First-principles data

We ran DFT-HSE06 on Gd2Ta2O7Cl2 (C2/m, no. 12) and found that its calculated band gap is 4.64 eV. When LaRh3Bi2 (P21/m, no. 11) is calculated with DFT-r2SCAN, the calculated band gap is 0.00 eV. We ran DFT-HSE06 on UNbO5 (P2221) and found that its calculated band gap is 3.11 eV. When Pb3SnTe4 (Pm-3m, no. 221) is calculated with GW (G₀W₀@HSE06), the calculated band gap is 0.48 eV.